DFT results

B1 VC / LDA (remark: without LO-TO splitting) / top zone-centre optical mode: 586 cm-1
GaInN2 [Pmc21], Pm order with 67% unlike pairs / revPBE (remark: doubtful: it includes the strain energy of another functional's geometry) / energy relative to the ordered P3m1 structure: -30.19 meV/atom
Si2CO6 [C2], -1.5% biaxial strain in the (001) plane / LDA / m_e*: 0.55 m0
tetragonal PbTiO₃ [P4mm], +2% (001) biaxial strain, out-of-plane dimension fixed / r²SCAN / lowest zone-centre optic mode frequency (negative when imaginary): 93.55 cm-1 / one-third of the trace of the high-frequency dielectric tensor: 5.775 / isotropically averaged refractive index n(λ → ∞): 2.403 / Δn (n_e − n_o): -0.067 [observed: unstrained PbTiO3 (P4mm): electronic permittivity 6.25; unstrained PbTiO3 (tetragonal, P4mm): refractive index 2.75 (at 589 nm)]
ordered Si₀.₅Ge₀.₅ [P3m1] / r²SCAN / cell volume per atom: 21.4 Å3/atom
SnSi₅C₆ [Cm], [001] axis strained by +1.5%, remaining dimensions unchanged / PBE / m_e*: 0.40 m0
MnFe₃Ni₄ [P2/m], biaxially strained by -1.5% in the (001) plane / PBEsol / net magnetic moment μ: 1.41 μB/atom
ordered Hf₀.₂₅Zr₀.₂₅Ti₀.₅Se₂ [C222], biaxially strained by -1.5% in the (010) plane / PBEsol / elastic strain energy: 7.762 meV/atom / mean biaxial stress (tension positive): -3.494 GPa
NaCl-type AgCl, under uniaxial strain of +0.75% in the [110] direction / GFN1-xTB (tight binding) / elastic strain energy: 0.033 meV/atom / longitudinal stress in uniaxial tension (+) or compression (−): 0.074 GPa
ordered Si₀.₅Ge₂.₅Sb₄ [Pm] / PET-MAD-S 1.6 (machine-learned potential) / ΔH_f: 0.29 eV per atom
Tm₂Mn₃Sn₅ [Cmc2₁] / PBE / unit-cell parameter a: 4.379 Å / b lattice parameter: 26.91 Å / cell length c: 7.368 Å
ordered In₀.₅Al₀.₅Sb [R3m], shear strain of +4.5% between the [112̄0] and [0001] directions / PBE (remark: without LO-TO splitting) / top zone-centre optical mode: 298 cm-1
ordered Ba₀.₅Ca₀.₅HfO₃ [Fm3̄m] / PBEsol+U / m_e*: 0.48 m0
K2CuAs [Cmcm], at 1.5 GPa / optB88-vdW / m_e*: 0.39 m0
MnSe [P6₃/mmc], [0001] axis strained by +1%, remaining dimensions unchanged / LDA / computed energy gap: 0.00 eV [observed: unstrained MnSe (NaCl type, Fm-3m): band gap 2.5 eV]
ordered Hf₀.₂₅Zr₀.₂₅Ti₀.₅O₂ [Amm2] / LDA (remark: doubtful) / m_e*: 0.98 m0